First-principles data

Within harmonic transition-state theory on RPBE//rev-vdW-DF2, the reaction Rh(acac)(cod)* → Rh(acac)* + cod* on Rh(111) precovered with 4.5 C2H5 per nm² (1.57 nm² cell, acac: acetylacetonate, cod: 1,5-cyclooctadiene) (remark: may be too fast, as any rise to the separated fragments isn't counted) is found to have a log10(sr) at 300 °C, with sr the reactive sticking coefficient without blocking by the layer of -46.7.